DFT results

- LuTi2Se4 (C2/m): r²SCAN calculated density 6.26 g/cm3, decomposition energy (negative if stable) 56 meV per atom, atomisation energy per atom 4.96 eV/atom, electronic DOS g(E_F) 0.26 per eV per atom
- MnO(OH)2 (manganese(IV) oxyhydroxide) (P-1): r²SCAN+U calculated density 3.50 g/cm3 [experiment: MnO(OH)2 (amorphous): density 2.58 g/cm³]